First-principles data

Compound, System, Method, Remark, Number of excess majority-spin electrons at a distance of 1.2 Å, Number of excess majority-spin electrons at a distance of 1.3 Å, Number of excess majority-spin electrons at a distance of 1.4 Å, Number of excess majority-spin electrons at a distance of 1.5 Å
isolated system of one neutral titanium atom and one neutral zirconium atom, lowest-energy spin-unrestricted solution found, scalar-relativistic CCSD(T), unlike r2SCAN's, 2, 2, 2, 2